Calculated properties

ferroelectric LiTaO3 in R3c
functional: DFT-r2SCAN
density: 7.45 g/cm³
energy above competing phases: -38 meV/atom
cohesive energy: 6.56 eV/atom
experiment: density = 7.46 g/cm³ (trigonal (3m), single crystal)

Ba2NiWO6 in I4/mmm, no spin
functional: r2SCAN+U
density: 7.52 g/cm³

trigonal RuTcCl6 in #162
functional: r2SCAN+rVV10
density: 3.68 g/cm³
energy above competing phases: -6 meV/atom
cohesive energy: 3.58 eV/atom

monoclinic CsMoCl3 in #15
functional: r2SCAN+U
density: 3.51 g/cm³
energy above competing phases: 120 meV/atom

ScNb5Mn6Ga in R3m
functional: DFT-r2SCAN
density: 7.34 g/cm³
energy above competing phases: 17 meV/atom
cohesive energy: 4.60 eV/atom
states at Fermi level: 0.85 per eV per atom

tetragonal TiSiAs in #139
functional: r2SCAN+rVV10
density: 5.31 g/cm³
energy above competing phases: 107 meV/atom
cohesive energy: 4.88 eV/atom
states at Fermi level: 0.28 per eV per atom

Tl2SnTe5 in I4/mcm
functional: DFT-r2SCAN
density: 6.96 g/cm³
energy above competing phases: 5 meV/atom
cohesive energy: 2.59 eV/atom
experiment: density = 7.4 g/cm³ (tetragonal, X-ray density)

tetragonal ordered Mg0.5Cd0.5BeTe2 in #121
functional: r2SCAN+rVV10
density: 4.96 g/cm³
energy above competing phases: 61 meV/atom
cohesive energy: 3.17 eV/atom

trigonal K4Mo3Re6O27 in #156
functional: DFT-r2SCAN
density: 6.59 g/cm³
energy above competing phases: 53 meV/atom
cohesive energy: 5.51 eV/atom
states at Fermi level: 0.20 per eV per atom

tetragonal TlLaMnO4 in #129
functional: DFT-r2SCAN
density: 7.28 g/cm³
cohesive energy: 5.18 eV/atom
states at Fermi level: 0.01 per eV per atom

monoclinic Sr4PbO5 in #11
functional: r2SCAN+rVV10
density: 6.19 g/cm³
energy above competing phases: 29 meV/atom
cohesive energy: 5.17 eV/atom

hexagonal Hf2V3Ga in #194, nonmagnetic calculation
functional: DFT-r2SCAN
density: 9.81 g/cm³
cohesive energy: 5.14 eV/atom
states at Fermi level: 1.31 per eV per atom